Task: estimate the HSE06 ΔSCF on r2SCAN+rVV10 geometries result for an O atom (in C6H15O3Si; bonded to C and Si; accepting an H bond from O; one of 3 alike) of the adsorbed product of the step O-H* + Si(OEt)4 → O-Si(OEt)3* + EtOH on (101) surface of α-cristobalite SiO2 with a single-silanol density of 4.9 nm⁻² (coverage = 0.61/nm2) (remark: its lab check passed, but had no case like this; the product may have lower forms).
Answer: O 1s binding energy (referenced to the vacuum level of the adsorbate-free surface, calibrated to one measured line) 538.12 eV and E_B(O 1s) − E_B(substrate O 1s) 0.16 eV

Q: What does PBEsol ΔSCF on r2SCAN+rVV10 geometries give for an O atom (in ClMoO2; bonded to Mo, and to Hf of the surface) of the adsorbed product of the step O-H* + MoO2Cl2 → O-MoO2Cl* + HCl on HfO2 (amorphous, 6.7 surface OH per nm²) (coverage = 0.84/nm2) (remark: its lab check passed, but had no case like this; one small patch, and a learned potential made the glass; the product may have lower forms)?
A: The O 1s binding energy (referenced to the vacuum level of the adsorbate-free surface, calibrated to one measured line) is 535.11 eV and the E_B(O 1s) − E_B(substrate O 1s) is 0.60 eV.

Q: What does HSE06 ΔSCF on r2SCAN+rVV10 geometries give for an O atom (in CH3O3S, which has no bond to the surface; bonded to S; accepting an H bond from O; one of 2 alike) of reacted MeSO3H (split into CH3O3S (with no bond to the surface) and H (on O)) on hydroxylated α-Al2O3 (0001) facet with bridge-bonded OH at a surface concentration of 15.3/nm² (coverage = 0.73/nm2) (remark: its lab check passed, but had no case like this; other products may be lower)?
A: The O 1s binding energy (referenced to the vacuum level of the adsorbate-free surface, calibrated to one measured line) is 535.85 eV and the E_B(O 1s) − E_B(substrate O 1s) is 1.70 eV.